Calculated properties

An O atom (bonded to 1 In, 1 Ga and 1 Zn; 2.87 Å from the defect) at an O vacancy (charge +2; the missing O was bonded to 1 In, 1 Ga and 2 Zn; nearest metals Zn at 2.1 Å, Zn at 2.3 Å, In at 2.5 Å, Zn at 3.0 Å and Ga at 3.1 Å) in amorphous InGaZnO4 generated with a cooling rate of 3 K/ps was studied in r²SCAN (remark: such values missed their lab check; a learned potential made the glass; includes a lasting rearrangement of the glass), where its ¹⁷O quadrupole coupling constant (C_Q) equals 4.82 MHz and its quadrupole asymmetry parameter η equals 0.84.
An O atom (bonded to 1 In and 2 Zn; 3.17 Å from the defect) at an O vacancy (charge 0; the missing O was bonded to 3 In and 1 Zn; nearest metals In at 1.5 Å, Zn at 1.8 Å, In at 2.3 Å, In at 2.9 Å and Zn at 3.3 Å) in In-Ga-Zn oxide (amorphous, 5:1:6 metal atomic ratio) was studied in HSE06 on r²SCAN geometries (remark: such values missed their lab check; a learned potential made the glass), where its ¹⁷O quadrupole coupling constant (C_Q) equals -3.52 MHz.